Relaxed structures from a DFT study of Mn on Ga's site at the Ga core of the Frank partial of vacancy type in GaAs (F-43m)

They can include metastable forms and reference structures, such as a clean host or a free molecule. Learned potentials proposed many of the starting structures, and made any amorphous part.

The defect in the dipole's cell (As308Ga307Mn, net moment 4 μB), relaxed in r2SCAN:
616
Lattice="21.3215 -21.2769 -1.8854 20.0624 21.2769 1.9412 0 0 16.0337" pbc="T T T"
As 23.968 -11.874 0.05
Ga 26.287 -11.041 0.028
As 26.291 -8.583 0.033
Ga 28.539 -7.618 0.007
As 33.07 -7.455 0.032
Ga 7.85 -6.646 0.042
As 28.513 -5.209 0.023
Ga 24.009 -4.543 0.042
As 7.909 -4.174 0.031
Ga 30.558 -3.885 0.035
As 35.282 -3.735 0.049
Ga 10.272 -3.62 -0.033
Ga 3.348 -2.954 0.029
As 24.105 -2.109 0.041
Ga 29.547 -1.7 0.035
Ga 26.369 -1.226 0.023
As 3.496 -0.468 0.041
As 37.712 -0.353 0.048
As 19.105 -18.34 0.09
Ga 21.492 -17.578 0.093
As 21.582 -15.115 0.072
Ga 23.939 -14.337 0.059
Ga 16.946 -14.1 0.077
As 17.001 -11.635 0.07
Ga 19.346 -10.948 0.065
Ga 12.429 -10.404 0.078
As 19.378 -8.498 0.063
As 12.442 -7.949 0.089
Ga 21.7 -7.753 0.053
Ga 14.812 -7.39 0.059
Ga 35.276 -6.263 0.051
As 21.708 -5.308 0.054
As 14.845 -4.958 0.061
Ga 17.192 -4.327 0.067
Ga 37.642 -2.851 0.055
As 17.246 -1.908 0.09
Ga 19.561 -1.17 0.069
Ga 12.701 -0.596 0.094
Ga 14.958 2.119 0.217
As 12.604 1.735 0.868
Ga 9.472 7.569 1.785
As 7.359 6.184 1.937
As 14.093 7.656 1.924
As 9.53 10.027 1.875
As 16.294 11.029 1.943
Ga 11.683 11.333 1.912
As 21.035 17.587 1.946
Ga 27.459 -14.29 2.034
As 27.472 -11.788 2.039
Ga 29.685 -10.625 2.014
As 29.761 -8.162 2.031
Ga 25.15 -7.767 2.039
Ga 31.894 -6.787 2.04
As 25.151 -5.316 2.043
Ga 27.411 -4.389 2.026
As 31.891 -4.274 2.04
As 4.503 -3.831 2.03
Ga 6.889 -3.166 2.033
Ga 34.059 -2.935 2.047
As 27.731 -1.958 2.031
Ga 22.998 -1.246 2.049
As 7.172 -0.651 2.022
As 34.069 -0.306 2.04
Ga 4.81 0.319 2.02
Ga 31.879 0.992 2.03
As 22.992 1.181 2.045
Ga 25.301 1.953 2.033
As 4.968 2.821 2.009
As 32.158 3.475 2.021
Ga 7.375 3.607 2.017
Ga 34.542 4.031 2.023
As 25.304 4.36 2.024
As 18.542 4.528 2.044
Ga 27.649 4.928 2.019
Ga 20.831 5.317 2.027
As 34.652 6.518 2.012
As 27.724 7.361 2.004
As 20.854 7.755 1.997
Ga 30.103 7.863 2.006
Ga 23.179 8.493 1.977
Ga 16.34 8.589 1.964
As 30.123 10.321 1.998
As 23.193 10.915 1.967
Ga 25.518 11.585 1.966
Ga 18.605 11.862 1.976
As 25.55 14.042 1.98
As 18.639 14.324 1.953
Ga 20.979 15.13 1.971
As 22.68 -18.404 2.102
Ga 17.938 -17.489 2.093
As 25.117 -15.146 2.066
As 18.063 -15.01 2.08
Ga 20.423 -14.276 2.077
As 20.479 -11.813 2.068
As 13.547 -11.336 2.07
Ga 22.814 -11.044 2.056
Ga 15.899 -10.716 2.074
As 22.84 -8.586 2.054
As 15.921 -8.265 2.075
As 8.951 -7.569 2.053
Ga 18.269 -7.622 2.068
Ga 11.303 -6.965 2.063
As 18.294 -5.185 2.072
As 11.321 -4.48 2.069
Ga 20.609 -4.452 2.061
Ga 13.731 -4.115 2.067
As 20.69 -2.015 2.063
As 13.705 -1.72 2.076
Ga 16.084 -1.075 2.082
Ga 38.951 0.457 2.051
As 16.259 1.317 2.093
Ga 18.526 2.098 2.063
Ga 13.995 5.263 2.127
As 11.571 4.745 2.536
As 12.746 1.497 3.387
As 10.849 6.884 3.661
Ga 12.897 8.28 3.906
As 12.888 10.713 3.923
As 15.149 14.25 3.943
As 17.503 17.599 3.948
As 19.968 20.882 3.948
Ga 26.274 -11.041 4.044
As 26.282 -8.58 4.047
As 12.445 -7.937 4.045
Ga 28.514 -7.585 4.027
As 33.075 -7.468 4.043
As 28.499 -5.186 4.038
Ga 24.014 -4.545 4.049
Ga 30.556 -3.882 4.042
As 35.282 -3.736 4.049
Ga 3.348 -2.959 4.026
Ga 29.544 -1.698 4.018
Ga 26.372 -1.231 4.045
As 3.501 -0.473 4
Ga 1.161 0.399 3.996
As 30.538 0.498 4.038
Ga 35.362 0.516 4.036
As 26.403 1.15 4.045
Ga 15.042 2.111 4.029
As 8.554 2.614 4.045
As 35.618 3.048 4.032
Ga 3.749 3.653 3.995
As 28.738 4.118 4.043
As 21.918 4.458 4.038
Ga 31.126 4.479 4.037
Ga 24.226 5.202 4.043
Ga 17.434 5.347 4.047
As 31.211 6.937 4.017
Ga 33.575 7.48 4.019
As 24.267 7.63 4.002
As 17.439 7.778 3.988
Ga 26.608 8.279 3.987
Ga 19.735 8.61 3.999
As 26.631 10.713 3.984
As 19.72 11.046 3.98
Ga 29.006 11.246 3.998
Ga 15.13 11.772 3.952
Mn 22.08 11.806 3.988
As 22.091 14.288 3.964
Ga 24.442 14.968 3.979
Ga 17.472 15.127 3.956
Ga 19.871 18.404 3.956
As 19.106 -18.34 4.101
Ga 21.494 -17.582 4.106
As 21.581 -15.118 4.084
Ga 23.936 -14.341 4.074
Ga 16.944 -14.106 4.082
As 23.96 -11.876 4.063
As 17.001 -11.64 4.075
Ga 19.347 -10.949 4.072
Ga 12.436 -10.393 4.059
As 19.379 -8.499 4.07
Ga 21.703 -7.755 4.06
Ga 14.811 -7.37 4.084
Ga 7.842 -6.644 4.056
Ga 35.278 -6.265 4.057
As 21.712 -5.309 4.062
As 14.836 -4.933 4.095
Ga 17.189 -4.324 4.078
As 7.894 -4.168 4.062
Ga 37.641 -2.85 4.062
As 24.106 -2.111 4.054
As 17.246 -1.904 4.068
Ga 19.561 -1.164 4.058
Ga 12.706 -0.788 4.136
As 37.711 -0.352 4.053
Ga 8.245 0.112 4.147
As 19.564 1.267 4.092
Ga 21.864 2.024 4.05
As 15.171 4.504 4.088
Ga 10.262 -3.646 4.176
Ga 11.029 3.092 4.252
As 10.35 -1.226 4.815
Ga 28.617 1.827 4.799
Ga 9.557 7.326 5.786
As 9.596 9.875 5.832
As 7.347 6.147 5.9
As 13.993 7.525 5.94
Ga 11.683 11.31 5.926
Ga 27.493 -14.311 6.047
As 27.487 -11.804 6.036
Ga 29.714 -10.669 5.957
As 29.773 -8.191 6.004
Ga 31.892 -6.785 6.039
Ga 27.41 -4.381 6.046
As 31.89 -4.269 6.046
As 4.463 -3.853 6.039
As 27.749 -1.953 6.045
As 34.129 -0.336 6.049
Ga 4.664 0.339 6.03
Ga 31.938 0.871 6.04
Ga 25.227 1.913 6.038
As 4.951 2.822 5.999
As 32.156 3.412 6.03
Ga 7.375 3.599 6.018
Ga 34.528 4.021 6.034
As 25.345 4.341 6.028
Ga 27.674 5.062 6.025
Ga 20.813 5.304 6.043
As 34.65 6.51 6.026
As 27.71 7.459 6.011
As 20.866 7.744 5.996
Ga 30.106 7.883 6.015
Ga 16.251 8.52 5.981
Ga 23.19 8.485 6.029
As 30.13 10.337 6.005
As 23.192 10.903 6.007
As 16.264 10.981 5.971
Ga 25.52 11.565 6.011
Ga 18.577 11.837 5.967
As 25.547 14.027 5.982
As 18.628 14.306 5.964
Ga 20.972 15.115 5.958
As 21.034 17.577 5.971
As 22.692 -18.402 6.114
Ga 17.936 -17.488 6.102
As 25.136 -15.147 6.075
As 18.06 -15.008 6.089
Ga 20.419 -14.275 6.085
As 20.476 -11.811 6.077
As 13.537 -11.315 6.077
Ga 22.81 -11.042 6.066
Ga 15.898 -10.729 6.078
As 22.839 -8.583 6.065
As 15.922 -8.284 6.077
Ga 25.148 -7.762 6.051
As 8.968 -7.575 6.059
Ga 18.267 -7.627 6.075
Ga 11.353 -7.093 6.077
As 25.151 -5.312 6.055
As 18.29 -5.192 6.078
As 11.407 -4.665 6.084
Ga 20.604 -4.458 6.066
Ga 13.743 -4.01 6.102
Ga 6.829 -3.171 6.062
Ga 34.074 -2.95 6.054
As 20.662 -2.024 6.069
As 13.856 -1.566 6.143
Ga 22.975 -1.257 6.056
Ga 16.206 -1.032 6.089
As 6.922 -0.638 6.083
Ga 38.958 0.456 6.06
As 22.946 1.17 6.051
As 16.058 1.371 6.135
Ga 18.391 2.112 6.081
As 18.512 4.538 6.071
Ga 13.9 5.078 6.075
As 12.109 3.435 6.386
As 10.38 -1.189 7.343
Ga 28.617 1.828 7.273
As 10.704 6.863 7.843
Ga 12.83 8.202 7.938
As 12.866 10.663 7.939
Ga 26.286 -11.041 8.044
As 26.29 -8.583 8.05
Ga 28.538 -7.618 8.023
As 33.069 -7.455 8.05
As 28.512 -5.209 8.039
As 7.911 -4.173 8.047
Ga 10.273 -3.619 7.985
Ga 3.35 -2.958 8.044
Ga 26.369 -1.225 8.039
Ga 8.33 0.206 7.963
Ga 1.16 0.401 8.036
As 30.536 0.498 8.038
As 26.403 1.154 8.033
As 8.585 2.821 8.045
As 35.618 3.045 8.038
Ga 3.769 3.653 8.005
As 28.738 4.123 8.012
As 21.925 4.451 8.041
Ga 31.127 4.48 8.018
Ga 24.235 5.178 8.024
As 31.212 6.938 8.017
Ga 33.572 7.495 8.023
As 24.28 7.601 8.027
As 17.45 7.782 7.982
Ga 26.614 8.27 8.038
Ga 19.746 8.591 7.988
As 26.651 10.702 8.019
As 19.752 11.037 7.975
Ga 29.018 11.245 8.014
Ga 15.1 11.758 7.964
Ga 22.095 11.772 7.987
As 15.14 14.245 7.953
As 22.104 14.237 7.969
Ga 24.45 14.95 7.98
Ga 17.465 15.126 7.959
As 17.503 17.601 7.957
Ga 19.874 18.413 7.969
As 19.992 20.889 7.959
As 19.106 -18.341 8.107
Ga 21.492 -17.577 8.109
As 21.582 -15.114 8.088
Ga 23.939 -14.337 8.076
Ga 16.947 -14.1 8.093
As 23.967 -11.873 8.066
As 17.001 -11.635 8.086
Ga 19.347 -10.948 8.081
Ga 12.434 -10.404 8.095
As 19.378 -8.497 8.08
As 12.444 -7.948 8.106
Ga 21.7 -7.753 8.069
Ga 14.812 -7.389 8.076
Ga 7.859 -6.644 8.059
Ga 35.275 -6.262 8.069
As 21.708 -5.308 8.071
As 14.846 -4.957 8.079
Ga 24.009 -4.543 8.059
Ga 17.192 -4.327 8.085
Ga 30.557 -3.885 8.051
As 35.28 -3.735 8.067
Ga 37.64 -2.852 8.072
As 24.105 -2.109 8.057
As 17.246 -1.908 8.107
Ga 29.546 -1.7 8.052
Ga 19.561 -1.171 8.086
Ga 12.701 -0.596 8.112
As 3.495 -0.471 8.058
As 37.711 -0.354 8.066
Ga 35.362 0.514 8.061
As 19.57 1.26 8.055
Ga 21.867 2.019 8.057
As 15.114 4.522 8.118
Ga 17.39 5.354 8.079
Ga 14.957 2.119 8.235
Ga 10.729 4.358 8.161
As 12.602 1.735 8.888
Ga 9.471 7.568 9.803
As 14.094 7.656 9.941
As 9.528 10.026 9.893
Ga 11.679 11.332 9.933
Ga 29.682 -10.625 10.031
As 29.759 -8.162 10.048
Ga 27.411 -4.389 10.043
As 4.501 -3.837 10.048
Ga 6.889 -3.169 10.05
As 27.731 -1.959 10.046
As 7.171 -0.654 10.04
Ga 4.81 0.317 10.037
Ga 31.879 0.992 10.046
As 4.968 2.819 10.026
As 32.159 3.475 10.037
Ga 7.375 3.606 10.034
Ga 34.543 4.031 10.04
As 25.309 4.349 10.045
Ga 27.652 4.924 10.038
Ga 20.829 5.308 10.043
As 7.358 6.183 9.955
As 34.653 6.518 10.029
As 27.731 7.356 10.024
As 20.847 7.746 10.009
Ga 30.107 7.862 10.025
Ga 23.165 8.479 10.016
Ga 16.34 8.586 9.979
As 30.131 10.319 10.018
As 23.187 10.921 10.01
As 16.307 11.028 9.967
Ga 25.526 11.6 10.005
Ga 18.618 11.864 9.975
As 25.557 14.049 9.99
As 18.637 14.322 9.97
Ga 20.98 15.098 9.972
As 21.042 17.563 9.973
As 22.68 -18.403 10.117
Ga 17.938 -17.489 10.11
As 25.117 -15.146 10.083
As 18.063 -15.01 10.097
Ga 20.423 -14.276 10.094
Ga 27.458 -14.29 10.051
As 20.478 -11.812 10.085
As 27.47 -11.788 10.057
As 13.552 -11.337 10.087
Ga 22.814 -11.044 10.073
Ga 15.902 -10.715 10.09
As 22.84 -8.586 10.071
As 15.921 -8.265 10.092
Ga 25.15 -7.767 10.056
As 8.956 -7.568 10.071
Ga 18.268 -7.621 10.085
Ga 11.305 -6.963 10.081
Ga 31.892 -6.786 10.057
As 25.151 -5.316 10.059
As 18.294 -5.185 10.089
As 11.322 -4.479 10.087
Ga 20.608 -4.452 10.078
As 31.889 -4.274 10.057
Ga 13.731 -4.114 10.084
Ga 34.057 -2.934 10.064
As 20.69 -2.016 10.08
As 13.707 -1.719 10.093
Ga 22.997 -1.248 10.066
Ga 16.084 -1.074 10.099
As 34.068 -0.306 10.057
Ga 38.952 0.455 10.067
As 22.992 1.179 10.062
As 16.259 1.317 10.11
Ga 25.302 1.945 10.052
Ga 18.525 2.098 10.08
As 18.54 4.526 10.061
Ga 13.995 5.263 10.145
As 11.571 4.745 10.555
As 12.747 1.499 11.404
As 10.849 6.883 11.678
Ga 12.898 8.279 11.923
As 12.891 10.712 11.941
Ga 28.513 -7.585 12.044
Ga 3.35 -2.961 12.045
Ga 29.544 -1.699 12.035
As 3.5 -0.475 12.016
Ga 1.162 0.4 12.009
Ga 15.043 2.114 12.045
As 35.618 3.048 12.048
Ga 3.749 3.653 12.011
As 31.216 6.934 12.034
Ga 33.578 7.48 12.036
As 24.275 7.618 12.019
As 17.441 7.783 12.004
Ga 26.614 8.274 12.004
Ga 19.74 8.59 12.016
As 26.645 10.708 12.002
As 19.747 11.037 11.993
Ga 29.017 11.249 12.016
Ga 15.133 11.772 11.97
Ga 22.077 11.795 12
As 15.149 14.25 11.96
As 22.116 14.253 11.987
Ga 24.47 14.964 11.998
Ga 17.47 15.127 11.973
As 17.502 17.598 11.965
Ga 19.873 18.397 11.973
As 19.969 20.877 11.964
As 19.106 -18.339 12.118
Ga 21.493 -17.582 12.122
As 21.58 -15.118 12.101
Ga 23.936 -14.341 12.091
Ga 16.945 -14.106 12.099
As 23.959 -11.876 12.08
As 17.001 -11.64 12.092
Ga 26.273 -11.04 12.061
Ga 19.347 -10.949 12.089
Ga 12.441 -10.392 12.074
As 26.281 -8.581 12.064
As 19.379 -8.499 12.087
As 12.446 -7.937 12.062
Ga 21.702 -7.755 12.077
As 33.074 -7.468 12.058
Ga 14.811 -7.369 12.102
Ga 7.852 -6.639 12.075
Ga 35.276 -6.264 12.073
As 21.711 -5.31 12.079
As 28.498 -5.186 12.055
As 14.837 -4.932 12.111
Ga 24.013 -4.546 12.067
Ga 17.188 -4.323 12.094
As 7.896 -4.165 12.079
Ga 30.555 -3.882 12.059
As 35.28 -3.736 12.065
Ga 37.639 -2.85 12.079
As 24.105 -2.113 12.071
As 17.247 -1.904 12.085
Ga 19.561 -1.164 12.074
Ga 26.372 -1.236 12.063
As 37.71 -0.353 12.069
As 30.54 0.496 12.056
Ga 35.362 0.516 12.053
As 26.405 1.143 12.063
As 19.564 1.266 12.109
Ga 21.864 2.021 12.067
As 8.554 2.613 12.062
As 28.742 4.112 12.059
As 15.173 4.506 12.105
As 21.917 4.454 12.055
Ga 31.128 4.477 12.054
Ga 24.226 5.19 12.06
Ga 17.435 5.351 12.064
Ga 10.264 -3.643 12.193
Ga 12.706 -0.786 12.152
Ga 8.244 0.111 12.164
Ga 11.028 3.092 12.269
As 10.35 -1.224 12.832
Ga 28.618 1.823 12.817
Ga 9.557 7.326 13.802
As 9.595 9.875 13.847
As 7.347 6.147 13.917
Ga 11.681 11.31 13.94
Ga 29.714 -10.669 13.972
As 29.773 -8.19 14.02
Ga 4.664 0.339 14.046
As 4.951 2.822 14.015
As 32.157 3.411 14.047
Ga 7.374 3.599 14.034
As 25.349 4.332 14.041
Ga 27.677 5.058 14.04
As 34.651 6.51 14.043
As 13.995 7.526 13.956
As 27.716 7.454 14.026
As 20.859 7.739 14.018
Ga 30.11 7.881 14.03
Ga 16.253 8.519 13.999
Ga 23.174 8.481 14.02
As 30.14 10.334 14.019
As 23.189 10.921 13.995
As 16.283 10.982 13.98
Ga 25.533 11.581 14.01
Ga 18.598 11.842 14
As 25.557 14.036 14.007
As 18.627 14.306 13.981
Ga 20.973 15.092 13.994
As 21.04 17.558 13.978
As 22.691 -18.403 14.13
Ga 17.935 -17.487 14.119
As 25.136 -15.147 14.091
As 18.06 -15.008 14.107
Ga 20.419 -14.276 14.103
Ga 27.493 -14.311 14.063
As 20.476 -11.812 14.095
As 27.487 -11.804 14.052
As 13.537 -11.315 14.094
Ga 22.81 -11.042 14.084
Ga 15.897 -10.729 14.096
As 22.838 -8.584 14.082
As 15.922 -8.284 14.094
Ga 25.147 -7.762 14.069
As 8.969 -7.575 14.078
Ga 18.266 -7.627 14.092
Ga 11.353 -7.092 14.093
Ga 31.892 -6.785 14.055
As 25.151 -5.312 14.072
As 18.29 -5.192 14.095
As 11.408 -4.664 14.1
Ga 20.604 -4.459 14.083
Ga 27.41 -4.381 14.064
As 31.89 -4.269 14.063
Ga 13.743 -4.01 14.118
As 4.464 -3.852 14.058
Ga 6.829 -3.17 14.081
Ga 34.074 -2.951 14.071
As 20.662 -2.025 14.086
As 27.749 -1.954 14.064
Ga 22.974 -1.258 14.073
Ga 16.206 -1.031 14.105
As 6.922 -0.637 14.1
As 34.13 -0.336 14.066
Ga 38.958 0.457 14.074
Ga 31.939 0.87 14.057
As 22.946 1.168 14.069
Ga 25.228 1.906 14.055
Ga 18.391 2.113 14.097
Ga 34.529 4.021 14.051
As 18.511 4.538 14.088
Ga 13.9 5.078 14.092
Ga 20.812 5.298 14.06
As 13.856 -1.566 14.159
As 16.059 1.371 14.151
As 12.11 3.435 14.403
Ga 28.618 1.827 15.29
As 10.38 -1.189 15.359
As 10.704 6.863 15.859
As 12.867 10.663 15.949
Ga 8.331 0.207 15.979
Ga 1.159 0.4 16.05
Ga 3.768 3.653 16.021
As 28.739 4.122 16.029
Ga 31.127 4.479 16.035
Ga 24.234 5.182 16.026
As 31.212 6.938 16.034
Ga 33.572 7.495 16.04
As 24.278 7.605 16.021
As 17.451 7.784 16
Ga 12.831 8.202 15.953
Ga 26.613 8.271 16.044
Ga 19.747 8.593 16.015
As 26.654 10.703 16.018
As 19.755 11.038 16.005
Ga 29.019 11.245 16.019
Ga 15.103 11.758 15.97
Ga 22.098 11.776 16.01
As 15.141 14.245 15.967
As 22.104 14.241 16.003
Ga 24.451 14.952 16.007
Ga 17.465 15.127 15.983
As 17.503 17.601 15.97
Ga 19.873 18.415 15.974
As 19.991 20.891 15.968
As 30.537 0.497 16.056
Ga 35.363 0.514 16.078
As 26.404 1.154 16.052
As 19.57 1.26 16.071
Ga 21.867 2.02 16.073
As 8.585 2.822 16.061
As 35.618 3.045 16.056
As 15.114 4.522 16.135
As 21.925 4.453 16.059
Ga 17.39 5.355 16.098
Ga 10.729 4.358 16.177
